The (100) facet of gadolinium aluminum oxide (Gd3AlO) [Pm-3m, #221] was studied in the study of adsorption in HSE06 (starting from r2SCAN's structures), where its H adsorption energy (HSE06) equals -0.94 eV.
Within the study of adsorption in HSE06 (starting from r2SCAN's structures), the (11-20) facet of 4H-SiC [P63mc, #186] is found to have a H adsorption energy (HSE06) of -0.93 eV.
The (001) facet of YSbSe3 [P21/m, #11] was studied in the study of adsorption in HSE06 (starting from r2SCAN+rVV10's structures), where its H adsorption energy (HSE06) equals 1.27 eV.
Within the study of adsorption in HSE06 (starting from r2SCAN+rVV10's structures), the (100) facet of Sn(SCN)2 [P-1, #2] is found to have a H adsorption energy (HSE06) of 1.07 eV.
Within the study of adsorption in HSE06 (starting from r2SCAN's structures), the (001) facet of Cu7Ag intermetallic [Pmmm, #47] is found to have a H adsorption energy (HSE06) of -0.20 eV, a S adsorption energy (HSE06) of -1.55 eV and an E_ads(H) − E_ads(S) (HSE06) of 1.35 eV.
The (010) facet of Ag2MgSiS4 [Pc, #7] (slab: large) was studied in the study of adsorption in HSE06 (starting from r2SCAN's structures) (remark: at this coverage), where its H adsorption energy (HSE06) equals 1.43 eV.
The (001) surface of Y3Au4Ga7 [C2/m] was studied in the study of adsorption in HSE06 (starting from r2SCAN's structures), where its H adsorption energy (HSE06) equals -0.363 eV.
The (001) facet of zirconium sulfide (Zr23S32) [P1, #1] was studied in the study of adsorption in HSE06 (starting from r2SCAN's structures) (remark: on one of two sides that nearly tie), where its H adsorption energy (HSE06) equals 0.11 eV.
The (112) facet of ordered ZnSe0.5S0.5 [P-4m2, #115] was studied in the study of adsorption in HSE06 (starting from r2SCAN's structures), where its H adsorption energy (HSE06) equals 1.65 eV.
The (100) facet of bismuth gold telluride (BiAuTe) [C2/m, #12] was studied in the study of adsorption in HSE06 (starting from r2SCAN+rVV10's structures), where its H adsorption energy (HSE06) equals 0.34 eV, its Cl adsorption energy (HSE06) equals -0.54 eV and its E_ads(H) − E_ads(Cl) (HSE06) equals 0.89 eV.
The (110) facet of Nb [Im-3m, #229] was studied in the study of adsorption in HSE06 (starting from r2SCAN's structures), where its H adsorption energy (HSE06) equals -1.06 eV, its N adsorption energy (HSE06) equals -2.43 eV and its E_ads(H) − E_ads(N) (HSE06) equals 1.38 eV.
The (001) facet of stannite Cu2CdSnS4 was studied in the study of adsorption in HSE06 (starting from r2SCAN's structures), where its H adsorption energy (HSE06) equals 1.00 eV, its S adsorption energy (HSE06) equals 1.34 eV and its E_ads(H) − E_ads(S) (HSE06) equals -0.34 eV.
Within the study of adsorption in HSE06 (starting from r2SCAN+rVV10's structures), the (001) facet of rubidium molybdenum selenide (Rb2MoSe4) [Pnma, #62] is found to have a H adsorption energy (HSE06) of 0.47 eV.
The (10-1) facet of tin telluride (Sn5Te6) [C2/m, #12] (slab: large) was studied in the study of adsorption in HSE06 (starting from r2SCAN's structures), where its H adsorption energy (HSE06) equals 0.22 eV.
Within the study of adsorption in HSE06 (starting from r2SCAN's structures), the (010) surface of Zr2CuGe4 [Cmcm] is found to have a H adsorption energy (HSE06) of 0.10 eV, a ΔE_ads(OH) at the HSE06 level of -0.048 eV and a HSE06 adsorption energy difference E_ads(H) − E_ads(OH) of 0.14 eV.
The (010) surface of ZrSb [Cmcm] was studied in the study of adsorption in HSE06 (starting from r2SCAN's structures), where its H adsorption energy (HSE06) equals -0.97 eV.
Within the study of adsorption in HSE06 (starting from r2SCAN's structures), the (001) facet of scandium rhodium antimonide (ScRh3Sb) [I4mm, #107] is found to have a H adsorption energy (HSE06) of -0.99 eV.
Within the study of adsorption in HSE06 (starting from r2SCAN's structures), the (001) facet of ThPSe [P4/nmm, #129] is found to have a H adsorption energy (HSE06) of 1.20 eV.
Within the study of adsorption in HSE06 (starting from r2SCAN's structures), the (10-10) facet of gallium hafnium nitride (GaHf3N2) [P63/mmc, #194] is found to have a H adsorption energy (HSE06) of -0.62 eV.
The (001) facet of scandium nickel phosphide (Sc2NiP) [Amm2, #38] was studied in the study of adsorption in HSE06 (starting from r2SCAN's structures), where its H adsorption energy (HSE06) equals -0.881 eV, its ΔE_ads(CO) at the HSE06 level equals -1.77 eV and its HSE06 adsorption energy difference E_ads(H) − E_ads(CO) equals 0.89 eV.
Within the study of adsorption in HSE06 (starting from r2SCAN's structures), the (210) facet of tantalum nickel arsenide (TaNiAs) [Pnma, #62] is found to have a H adsorption energy (HSE06) of -0.826 eV.
Within the study of adsorption in HSE06 (starting from r2SCAN's structures), the (012) facet of hafnium zirconium nitride (HfZrN) [Pmn21, #31] is found to have a H adsorption energy (HSE06) of -1.454 eV.
Within the study of adsorption in HSE06 (starting from r2SCAN's structures), the (010) facet of Cu4GeS4 [P21/c, #14] is found to have a H adsorption energy (HSE06) of 0.72 eV.
The (110) facet of Ga2GeTe [I-42d, #122] was studied in the study of adsorption in HSE06 (starting from r2SCAN's structures), where its H adsorption energy (HSE06) equals 0.11 eV.
The (103) facet of TiIr3Al2 intermetallic [P4/mmm, #123] was studied in the study of adsorption in HSE06 (starting from r2SCAN's structures), where its H adsorption energy (HSE06) equals -1.15 eV, its S adsorption energy (HSE06) equals -2.757 eV and its E_ads(H) − E_ads(S) (HSE06) equals 1.61 eV.
The (010) surface of NbSeBr3 [P2/c] was studied in the study of adsorption in HSE06 (starting from r2SCAN+rVV10's structures), where its H adsorption energy (HSE06) equals 1.17 eV.
Within the study of adsorption in HSE06 (starting from r2SCAN's structures), the (110) facet of TiTa4Nb4 intermetallic [I4/mmm, #139] is found to have a H adsorption energy (HSE06) of -1.093 eV.
Within the study of adsorption in HSE06 (starting from r2SCAN's structures), the (11-20) surface of Sr12CaAu7 [R-3] is found to have a H adsorption energy (HSE06) of -0.336 eV.
Within the study of adsorption in HSE06 (starting from r2SCAN+rVV10's structures), the (0001) facet of InGeSe [R-3m, #166] (remark: at this coverage) is found to have a H adsorption energy (HSE06) of 1.79 eV.
The (101) facet of barium praseodymium palladium oxide (BaPr2PdO5) [P4/mbm, #127] was studied in the study of adsorption in HSE06 (starting from r2SCAN's structures), where its H adsorption energy (HSE06) equals -1.19 eV.
Within the study of adsorption in HSE06 (starting from r2SCAN's structures), the (112) facet of thallium bismuth telluride (Tl3BiTe) [P4/nmm, #129] (slab: large) is found to have a H adsorption energy (HSE06) of 0.32 eV.
Within the study of adsorption in HSE06 (starting from r2SCAN's structures), the (0001) facet of Hf2PSe2 [R-3m, #166] is found to have a H adsorption energy (HSE06) of 1.17 eV.